bare monoclinic HfO2(-111), one impact of a neutral 25 eV N atom, incident along the normal, on a line that passes 0.80 Å from O 1.2 Å below the top and 1.59 Å from Hf 1.2 Å below the top, slab at 0 K; r2SCAN molecular dynamics (remark: the total energy wasn't well conserved; one trajectory, not a mean); kinetic energy of the atoms that stay (at the run's end, after 376 fs): 9.22 eV; gain in potential energy (at the run's end, after 376 fs): 7.35 eV; energy carried off by the damping that stands for the surrounding solid (at the run's end, after 376 fs): 9.01 eV
HfZrO4 (Pc), La on Hf's site next to W on Hf's site, an ordered alloy, in its lowest form at each charge; HSE06 (remark: the supercell may bias an open shell's anisotropy; it may have changed its form; not checked against measurements); change in formation energy at +2% biaxial strain in the (001) plane (charge 0): -421 meV
amorphous Ga2O3, O atom (bonded to 3 Ga; 2.36 Å from the defect) at an O vacancy with one H 2.6 Å away (charge -1; as H on metal; the missing O was bonded to 4 Ga; the metals nearest to the vacant site are Ga at 1.5 Å, Ga at 1.8 Å, Ga at 2.3 Å, Ga at 2.3 Å and Ga at 3.3 Å); LAK on r2SCAN geometries (remark: such values missed their lab check; a learned potential made the glass; metals trap two of the electrons); quadrupole coupling C_Q of ¹⁷O: 4.08 MHz
interstitial carbon near the 4H-SiC(1-100)/SiO2 interface, 5.1 Å into the amorphous SiO2 from interface 2, bonded to 1 O + 1 Si at charge +2, bonded to 1 O + 2 Si at charge -2, Fermi level at the VBM of 4H-SiC, against graphite; HSE06 (remark: one site in one model; not checked against measurements); formation energy (charge +1): 2.83 eV
alpha-quartz SiO2 (P3_221), magnesium–sulfur complex (Mg_Si–S_O), charge -1, spin 1/2, about C1 symmetry, nucleus: O with 2 Si at 1.61 Å, 3.04 Å from the atom with the most spin; HSE06; principal ¹⁷O hyperfine value (smallest in size): -0.17 MHz; principal ¹⁷O hyperfine value (middle in size): -0.26 MHz; principal ¹⁷O hyperfine value (largest in size): -12.3 MHz; core-polarization part of the isotropic ¹⁷O hyperfine coupling: 3.08 MHz
amorphous Ta2O5 surface at a coverage of 4.7 OH per nm², Ta atom (in Cl3Ta; bonded to 3 Cl, and to 3 O of the surface) of the adsorbed product of the step O-H* + O-TaCl4* → (O)2TaCl3* + HCl (earlier: TaCl5 binds at O-H and loses Cl as HCl), coverage 0.79 per nm²; r2SCAN ΔSCF on r2SCAN+rVV10 geometries (remark: not checked against measurements; one small patch, and a learned potential made the glass; the surface is metastable, as it has a lower form; the product may have lower forms; less sure for a transition metal in a compound); core-level Ta 4f7/2 binding-energy shift (relative to Ta bonded to 5 Cl in gaseous TaCl5): -3.20 eV; initial-state part of the Ta 4f7/2 shift (relative to Ta bonded to 5 Cl in gaseous TaCl5): -2.09 eV; final-state (screening) part of the Ta 4f7/2 shift (relative to Ta bonded to 5 Cl in gaseous TaCl5): -1.11 eV
Mo (Im-3m), Si_Mo-H_i pair, 108-site supercell, 1.83 Å apart, sharing 2 host neighbours, H beside 3 Mo; r²SCAN (remark: not checked against measurements); binding energy (positive if they attract): -0.190 eV
hexagonal BN, carbon–oxygen complex (C_B–O_N), at the measured lattice, charge 0, Cs symmetry; r²SCAN; mean distance from O to 2 B neighbours (for the defect's O): 1.391 Å; mean distance from C to 2 N neighbours (for the defect's C): 1.406 Å; net spin moment: 0 μB
interstitial H near the amorphous SiO2/β-Ga2O3(010) interface, 2.1 Å into the β-Ga2O3 from interface 2, bonded to 1 O at charge +1, bonded to 1 O at charge -1, Fermi level at the VBM of β-Ga2O3, against H2 molecules; r²SCAN (remark: one site in one model; the H stays a proton, with its electrons on the stack's own atoms; not checked against measurements); formation energy (charge -1): 3.61 eV
Al3Nb (I4/mmm), V_Al–B complex, the lowest of the inequivalent Al sites, B next to 4 Nb and 8 Al, including the vacancy's formation, B taken from α-rhombohedral B, removed Al referred to the pure element; RPBE on rescaled r2SCAN geometries (remark: not checked against measurements); solution energy (without zero-point energy): 1.83 eV
W vacancy near the amorphous HfO2/monolayer WS2 interface, 3.1 Å into the monolayer WS2 from interface 2, at a site bonded to 6 S; HSE06+D3(BJ) (remark: one site in one model); net spin moment (charge state -4): 0.00 μB; shortest distance across the vacancy, S-S (charge state -4): 3.01 Å
Mo/o-Hf0.5Zr0.5O2/Mo stack in short circuit ((001)-oriented Pca2_1 film, (110)-oriented metal), 8 cation planes thick, ordered alloy, bcc Mo strained to fit the film, abrupt single-domain model, polarization counted from cubic fluorite, with Mg in place of all the outermost cations and 1 O removed for each outermost cation at its top interface, polarized away from the top interface, at the interface that the polarization points toward; r2SCAN+rVV10 (remark: not checked against measurements; the film became distorted at an interface; the film reconstructed here); areal density of contacts from the film's O to the electrode's Mo: 11.4 per nm²; shortest length of contacts from the film's O to the electrode's Mo: 2.11 Å; mean length of contacts from the film's O to the electrode's Mo: 2.17 Å; areal density of contacts from the film's Hf to the electrode's Mo: 13.9 per nm²; shortest length of contacts from the film's Hf to the electrode's Mo: 2.80 Å; mean length of contacts from the film's Hf to the electrode's Mo: 3.31 Å
intermediate in the aqueous cleavage of the Si-O bond of Si(OH)-O at a corner of the cube Si8O12, whose other corners bear H (a cluster model of SiO2) by F⁻, 3 further explicit waters, etchant at 1 mol/L, associative path; at this point: adduct; B3LYP-D4/C-PCM; Si-O distance (bond to the leaving group): 1.679 Å; Si-F distance (new bond): 1.747 Å; angle between the new bond and the bond to the leaving group: 88 degrees
clean amorphous Al2O3 surface, C atom (bonded to 3 H and Si; one of 3 alike) of intact adsorbed SiMe3Cl, coverage 0.90 per nm²; r2SCAN ΔSCF on r2SCAN+rVV10 geometries (remark: its lab check passed, but had no case like this; one small patch, and a learned potential made the glass; at best metastable, as a reacted form is lower); core-level C 1s binding energy (from the vacuum level of the adsorbate-free surface, calibrated to one measured line): 290.34 eV
bimolecular gas-phase exchange MoBr4 + SiH(CH3)3 → MoHBr3 + SiBr(CH3)3; PW6B95-D3(BJ)//ωB97X-D3(BJ) (remark: not checked against measurements); reaction enthalpy at 298 K: 14.7 kJ/mol
amorphous multicomponent oxide with In, Ga and Zn cations in a mole ratio of 1:4:1, O atom (bonded to 2 Ga and 1 Zn; 3.63 Å from the defect) at interstitial H (charge +1; as a hydroxyl; nearest metals Ga at 2.5 Å, Ga at 2.6 Å, Ga at 2.6 Å, Ga at 3.1 Å and Ga at 3.2 Å); LAK on r2SCAN geometries (remark: such values missed their lab check; a learned potential made the glass); quadrupole coupling C_Q of ¹⁷O: 5.13 MHz
otherwise hydrogen-terminated Ge(001) 2x1 surface, reaction SiH2Cl* → SiH* + HCl(g) (elimination from an adsorbed fragment; the group's Cl leaves with one of its own H atoms) at the two atoms of one dimer (Ge-SiH2Cl and Ge-H), 2.56 nm² cell; RPBE//r2SCAN+rVV10 (remark: not checked against measurements); activation barrier (largest rise from a minimum to a saddle): 2.74 eV
β-Si3N4 (0001) surface without adsorbates, surface Si atom (bonded to 3 N, and to C of the adsorbate; 0.1 Å below the adsorbate-free surface's top heavy atom) beside reacted C2H6 (split into C2H5 (on Si) and H (on N)), coverage 0.67 per nm²; r2SCAN on r2SCAN+rVV10 geometries (remark: the surface is metastable, as it has a lower form; other products may be lower); Bader charge of Si (ground state): 2.96 e; Bader charge of Si (with the core hole, counting its charge): 2.59 e
unmodified platinum (111), ordered monolayer of the alkyne C6H10 (R-C≡CH → RCC* + ½ H2, R = butyl), 5 molecules per nm², 1 per cell; r2SCAN+rVV10 on rev-vdW-DF2 geometries (remark: not checked against measurements); reaction energy per molecule (from the uncoated surface and the gas, negative if favourable): -1.78 eV; work function of the uncoated surface: 5.84 eV
an O vacancy near the interface of Al2O3 on Si(001), 5.3 Å into the amorphous Al2O3 from interface 2, the lower (001) face of Si against Al2O3, at a site bonded to 3 Al; HSE06 (remark: one site in one model; one charge is only metastable; includes a wider rearrangement of the stack; not converged with the cell's size; a lower structure may be missing; this method missed its lab check; includes rebonding); mass-weighted displacement ΔQ between the charge states (+2/+1): 9.9 amu^½ Å
In(OH)2(H2O)-OIn(OH)2(H2O) + HF2⁻ + NH4⁺ reaction (aqueous, In-O cleavage, In2O3 cluster model), 3 further explicit waters, etchant at 1 mol/L, its parts already together, a path on which the metal first binds the new group; LC-ωPBE-D3(BJ)/SMD//B3LYP-D4 (remark: this method missed its lab check; includes the metal's uptake of water; the metal may hold too few waters; forms with a further bridge, which can be much lower, were left out); Gibbs energy of the reactant complex relative to the separated reactants (25 °C): -70.6 kJ/mol; Gibbs energy of the first intermediate relative to the separated reactants (with the bond whole and a new group other than water on the metal, 25 °C): -81.1 kJ/mol; Gibbs energy of the second transition state relative to the separated reactants (In-F forms, 25 °C): -52.3 kJ/mol; Gibbs energy of the second intermediate relative to the separated reactants (with the bond whole and a new group other than water on the metal, 25 °C): -84.1 kJ/mol; Gibbs energy of the third transition state relative to the separated reactants (In-O breaks, 25 °C): -51.6 kJ/mol
OH-terminated amorphous InGaZnO4 (6.9 OH nm⁻²), band of the Ga-O stretch of OH bonded to Ga (one mode per cell) at the reacting site before the step O-SnMe3* + H2O → O-SnMe2(OH)* + CH4 (earlier: SnMe4 binds at O-H and loses Me as CH4), 1.2 nm² cell; GGA-PBEsol (remark: such values missed their lab check in r2SCAN+rVV10; one small patch, and a learned potential made the glass); harmonic wavenumber: 591 cm-1
amorphous-phase Hf2Si2O5N2, reaction Si-O + H2 → Si-H + H-O of one molecule with one Si-O bond, at one 1.66 Å bond picked as typical, with the attacked Si bonded to 2 O and 2 N, and the leaving O to 1 Si and 2 Hf at angles of 92° and 97° to the bond; r2SCAN+rVV10 (remark: a learned potential made the glass; other bonds change too); zero-point correction to the reaction energy (from the free gas and the empty glass): 0.28 eV
an O vacancy near the interface of SiO2 on Si(111), 0.6 Å into the amorphous SiO2 from interface 1, at a site bonded to 2 Si; HISS (remark: one site in one model; shallow levels aren't counted); stable charge across the gap of Si: 0.00 e